Simulation summary

crystal	space group	case	theory	remark	result
the reaction NiCp(NO)* → Ni(NO)* + (Cp)* on Si-terminated NiSi2(111) precovered with 15.6 Ni per nm²	-	1.15 nm² cell	harmonic transition-state theory on optB88-vdW//rev-vdW-DF2	the same calculation in rev-vdW-DF2 missed its lab check on clean surfaces' barriers; the surface itself rearranges; may be too fast, as any rise to the separated fragments isn't counted	200 °C forward rate constant, log10(k/s⁻¹) 6.0; 300 °C forward rate constant, log10(k/s⁻¹) 7.1; 400 °C forward rate constant, log10(k/s⁻¹) 7.9; common logarithm of the reaction probability per molecule striking the surface from the gas at 300 °C 0.0
surface step HCl_ads → Cl_ads + H_ads on NbSi2(10-12) (Si-terminated) with 3.9 SiCl per nm² preadsorbed	-	1.53 nm² of surface per periodic cell	RPBE//rev-vdW-DF2	-	activation energy from the adsorbed reactant 0.45 eV; reverse barrier referenced to the products adsorbed separately 1.03 eV; transition-state energy referenced to the vapor-phase reactant 0.51 eV
alpha-Ga2O3	R-3c	S on O's site, neutral, 1e20 defects/cm³	r2SCAN + T-matrix and Boltzmann transport	this method missed its lab check	defect contribution to the mean phonon scattering rate at 1.5 THz 1.1 ns⁻¹; defect contribution to the mean phonon scattering rate at 2 THz 4.3 ns⁻¹; defect contribution to the mean phonon scattering rate at 3 THz 80 ns⁻¹; defect contribution to the mean phonon scattering rate at 4 THz 89 ns⁻¹; defect contribution to the mean phonon scattering rate at 6 THz 78 ns⁻¹; defect contribution to the mean phonon scattering rate at 8 THz 120 ns⁻¹
SiO2/4H-SiC(1-100) interface	-	added C atom (bonded to 3 C at 1.48 to 1.56 Å; 1.0 Å into the 4H-SiC from the interface) at interstitial C (charge -1; spin moment 1 μB; 0.9 Å into the 4H-SiC from the interface) in a stack	PBEsol ΔSCF on HSE06 geometries	atoms' shifts narrowly missed their lab check; one small model of the interface; includes a wider rearrangement of the stack; atoms move off their sites; includes a move of the unpaired electrons, which photoemission may not show	core-hole relaxation contribution to the C 1s chemical shift vs. the defect-free 4H-SiC interior average -0.57 eV
T-phase (P42/nmc) HfO2 (001) film with 6 layers of metal ions and vacuum on both sides	-	hkl in the 3.6 × 3.6 × 5.2 Å cell setting, 2 HCl/25 Å² adsorbed on each face	HSE06 on r2SCAN+rVV10 geometries	not checked against measurements; the bare film is only metastable; sensitive to the arrangement of H	change in ionization potential relative to the bare film (from the bulk VBM, averaged over both surfaces) 0.92 eV
the reaction 1/2 [RuCl2(CO)3]2(g) + Zn(C2H5)2(g) → Ru(s) + ZnCl2(g) + C2H4(g) + C2H6(g) + 3 CO(g)	-	-	r2SCAN+rVV10//rev-vdW-DF2	this method missed its lab check, putting depositions too far uphill	electronic energy of reaction 1.95 eV; reaction free energy ΔG(T = 200 °C, pi = 1 bar for each gas) -1.32 eV; reaction free energy ΔG(T = 300 °C, pi = 1 bar for each gas) -1.95 eV; reaction free energy ΔG(T = 400 °C, pi = 1 bar for each gas) -2.56 eV
H3PO4-assisted hydrolysis of the Si–O bond in Si(CH3)2F-OSiH3 (a low-k organosilicate cluster model) in aqueous solution	-	with 3 extra explicit water molecules and 1 M etchant, via an associative route	r2SCAN-D4/SMD//B3LYP-D4	this method missed its lab check; the change with temperature is unreliable	per-bond log10 TST rate (rate in s⁻¹) for 1 M etchant at T = 80 °C -0.8; per-bond log10 TST rate (rate in s⁻¹) for 1 M etchant at T = 160 °C -0.2
quartz (silica)	P3221, no. 154	defect pair of a C atom occupying an O lattice site and interstitial Cu, spin magnetic moments of 2 and 1 μB in charge states +1 and 0, respectively	DD-r2SCAN	the spin is unsure	mass-weighted lattice relaxation ΔQ between the +1 and 0 charge states 9.48 amu^½ Å; maximum displacement of any atom between the q = +1 and q = 0 geometries 1.11 Å
diamond-cubic Ge	Fd-3m	Cu on Ge's site, at the measured lattice, charge -1, spin 1, about C3v symmetry, nucleus: Cu with 4 Ge at 2.31 to 2.35 Å, part of the defect and with the most spin	DD-PBE0 on HSE06 geometries	the ground state is unsure; probably depends on the cell's size; sensitive to the k-mesh	spin density integrated over the atom's Voronoi cell 0.246 electrons
the gas-phase dissociative ionization e⁻ + SnMe2(NMe2) → SnMe(NMe2)⁺ + CH3 + 2 e⁻	-	-	CCSD(T)//ωB97X-D3(BJ)	not checked against measurements	thermochemical reaction threshold ΔE(0 K) 8.79 eV
reaction Ru(acac)2(CO)2* → Ru(CH3C(O)CC(CH3)O)(acac)(CO)2* + H* on Al-terminated RuAl(100) precovered with 2.5 CH3 per nm²	-	1.61 nm² cell, acac: acetylacetonate	harmonic transition-state theory on optB88-vdW//rev-vdW-DF2	the same calculation in rev-vdW-DF2 missed its lab check on clean surfaces' barriers; the barrier may be far too high, as the path may not begin at the reactant's lowest pose; may be too fast, as any rise to the separated fragments isn't counted	200 °C forward rate constant, log10(k/s⁻¹) -2.8; 300 °C forward rate constant, log10(k/s⁻¹) 0.0; 400 °C forward rate constant, log10(k/s⁻¹) 1.9
hexagonal La2O3	P-3m1	Sb on La's site, charge +1, spin 1/2, about C3v symmetry, nucleus: O with 1 Sb at 1.99 Å and 3 La at 2.44 to 2.45 Å, 1.99 Å from the atom with the most spin	r2SCAN on HSE06 geometries	this charge is never the stable one	oxygen-17 quadrupole coupling constant (QCC) -3.99 MHz; spin density integrated over the atom's Voronoi cell -0.006 electrons